Simulation summary

Calculations on a neutral palladium-site vacancy (site 3 of 5) in orthorhombic ordered Ba0.5Ca0.5Pd5 (Pmmm) (24-atom cell) with DFT-r2SCAN yield a mean density of states in a window of roughly ±0.4 eV centred on E_F of 0.842 states/eV per atom.
Calculations on substitutional indium on the titanium site in γ-titanium aluminide (1 in 16) with DFT-PBEsol yield a mean density of states in a window of roughly ±0.4 eV centred on E_F of 0.843 states/eV per atom.
Calculations on hexagonal LaPt2Al3 intermetallic (P6/mmm) with rev-vdW-DF2 yield a mean density of states in a window of roughly ±0.4 eV centred on E_F of 0.511 states/eV per atom.
With HSE12, we obtain for TiTaRu6 (P4/mmm) a mean density of states in a window of roughly ±0.4 eV centred on E_F of 0.753 states/eV per atom.
Calculations on substitutional boron on the carbon site (site 1 of 2) in monoclinic Hf8C3N4 (C2/m) (1 in 6) with DFT-HSE06 yield a mean density of states in a window of roughly ±0.4 eV centred on E_F of 0.172 states/eV per atom.
Calculations on a neutral iron-on-gadolinium antisite in cubic GdFe2 intermetallic (Fd-3m) (24-atom cell) with DFT-r2SCAN yield a mean density of states in a window of roughly ±0.4 eV centred on E_F of 0.803 states/eV per atom, a spin polarisation near the Fermi level of -56.56 %, a net spin magnetic moment per cell of 85.43 μB and a largest local spin magnetic moment μ_spin of 6.510 μB.
Calculations on Lu substituting for Y in Y3Rh9Sn3Si2 (P-62m) (1 in 6) with MS-B86bl yield a mean density of states in a window of roughly ±0.4 eV centred on E_F of 0.280 states/eV per atom.
With DFT-HSE06, we obtain for orthorhombic Sc8BiSbTe6 (Fmm2) a mean density of states in a window of roughly ±0.4 eV centred on E_F of 0.432 states/eV per atom and an enthalpy of mixing ΔH_mix from the Pmm2 end members Sc4SbTe3 and Sc4BiTe3 of -0.323 meV atom⁻¹.
With SOGGA, we obtain for Sc2TiRh5B2 (P4/mbm) a mean density of states in a window of roughly ±0.4 eV centred on E_F of 0.299 states/eV per atom.
Calculations on substitutional indium on the aluminum site in trigonal CoAgAl2 intermetallic (P-3m1) (1 in 18) with DFT-PBEsol yield a mean density of states in a window of roughly ±0.4 eV centred on E_F of 0.509 states/eV per atom, a spin polarisation near the Fermi level of -14.37 %, a net spin magnetic moment per cell of 5.641 μB and a largest local spin magnetic moment μ_spin of 0.710 μB.
Calculations on substitutional gallium on the antimony site in tetragonal Hf2Ti2BiSb (hafnium titanium bismuth antimonide) (I4mm) (1 in 5) with DFT-PBEsol yield a mean density of states in a window of roughly ±0.4 eV centred on E_F of 0.709 states/eV per atom.
Calculations on substitutional lead on the arsenic site in hexagonal Zr4C2SbAs (P-6m2) (1 in 4) with r2SCAN-L yield a mean density of states in a window of roughly ±0.4 eV centred on E_F of 0.475 states/eV per atom.
With DFT-HSE06, we obtain for monoclinic ordered W1.5Mo0.5C (P2/m) a mean density of states in a window of roughly ±0.4 eV centred on E_F of 0.415 states/eV per atom.
With r2SCAN+rVV10, we obtain for tetragonal Hf4FeSi (hafnium iron silicide) (P4/mcc) a mean density of states in a window of roughly ±0.4 eV centred on E_F of 0.932 states/eV per atom.
With r2SCAN+SOC, we obtain for tetragonal Ru2NiCu intermetallic (P4/mmm) a mean density of states in a window of roughly ±0.4 eV centred on E_F of 1.169 states/eV per atom.
Calculations on substitutional aluminum on the platinum site (next to 6 Pt and 6 Rh) in monoclinic Rh5Pt7 intermetallic (C2/m) (1 in 21) with OFR2 yield a mean density of states in a window of roughly ±0.4 eV centred on E_F of 1.451 states/eV per atom.
Calculations on a neutral nickel-site vacancy in trigonal Zr3PtNi2Zn3 intermetallic (P31m) (27-atom cell) with r2SCAN+rVV10 yield a mean density of states in a window of roughly ±0.4 eV centred on E_F of 0.665 states/eV per atom.
With DFT-PBEsol, we obtain for Ga substituting for Zn (site 1 of 4) in Ta3MoZn8 (P3m1) (1 in 24) a mean density of states in a window of roughly ±0.4 eV centred on E_F of 0.372 states/eV per atom.
Calculations on tetragonal LaAl3Si (lanthanum aluminum silicide) (I4mm) with vdW-DF3-opt2 yield a mean density of states in a window of roughly ±0.4 eV centred on E_F of 0.459 states/eV per atom.
Calculations on N substituting for O in a sheet of OsTlOCl4 (1 in 4) with DFT-PBEsol yield a mean density of states in a window of roughly ±0.4 eV centred on E_F of 0.521 states/eV per atom.
Calculations on substitutional antimony on the tin site in trigonal La3RhAl3Sn2 intermetallic (P31m) (1 in 6) with r2SCAN+SOC yield a mean density of states in a window of roughly ±0.4 eV centred on E_F of 0.451 states/eV per atom.
With DFT-PBEsol, we obtain for substitutional magnesium on the aluminum site in purple plague (AuAl2) (12.5% Mg) (remark: doubtful) a mean density of states in a window of roughly ±0.4 eV centred on E_F of 0.372 states/eV per atom.
With rVV10, we obtain for orthorhombic WTiMo2S8 (tungsten titanium molybdenum sulfide) (Imm2) a mean density of states in a window of roughly ±0.4 eV centred on E_F of 0.306 states/eV per atom.
Calculations on BaSr2Ca4 (P3m1) with HISS yield a mean density of states in a window of roughly ±0.4 eV centred on E_F of 0.997 states/eV per atom.
Calculations on a neutral aluminum-site vacancy in tetragonal CaScPt2Al intermetallic (I-4m2) (45-atom cell) with HSE03 yield a mean density of states in a window of roughly ±0.4 eV centred on E_F of 0.461 states/eV per atom.
With DFT-r2SCAN, we obtain for substitutional hafnium on the titanium site in hexagonal ScTiNi intermetallic (P-62m) (1 in 9) a mean density of states in a window of roughly ±0.4 eV centred on E_F of 0.757 states/eV per atom.
Calculations on tetragonal Pt6PdAl intermetallic (P4/mmm) with DFT-r2SCAN yield a mean density of states in a window of roughly ±0.4 eV centred on E_F of 0.879 states/eV per atom.
With HSEsol, we obtain for In3GaSb4 (C2) a mean density of states in a window of roughly ±0.4 eV centred on E_F of 0.370 states/eV per atom.
Calculations on tetragonal Ta2Nb2Ru intermetallic (I4/mmm) with DFT-PBEsol yield a mean density of states in a window of roughly ±0.4 eV centred on E_F of 0.637 states/eV per atom.
Calculations on substitutional silver on the iridium site (site 1 of 2) in tetragonal RuIr2Co intermetallic (I-4m2) (1 in 16) with BLYP yield a mean density of states in a window of roughly ±0.4 eV centred on E_F of 1.274 states/eV per atom and a net spin magnetic moment per cell of 0.028 μB.
With DFT-PBEsol, we obtain for substitutional lead on the gallium site in tetragonal Pt5GaP (platinum gallium phosphide) (P4/mmm) (1 in 4) a mean density of states in a window of roughly ±0.4 eV centred on E_F of 0.247 states/eV per atom.
Calculations on In substituting for Nb in Nb4N5 (I4/m) (1 in 16) with DFT-PBEsol yield a mean density of states in a window of roughly ±0.4 eV centred on E_F of 0.244 states/eV per atom.